First-principles data

## polar orthorhombic (Pca21) Hf0.5Zr0.5O2, (011) film at +3% biaxial strain, one quasi-random Hf16Zr16O64 cell, uniform polarization reversal through the tetragonal structure
r²SCAN results
remark: not checked against measurements; the tetragonal structure is distorted
switched charge density along c divided by two (Ps): 40.1 μC cm⁻²